Simulation summary

## a 5-atom Rh cluster on α-cristobalite SiO2(101) with 2.4 OSiMe3 and 2.4 OH per nm²
r2SCAN+rVV10 results
remark: this method missed its lab check; reactions weren't searched for, so a lower one may exist
energy of the surface-bond-breaking configuration relative to the lowest-energy intact configuration: -0.83 eV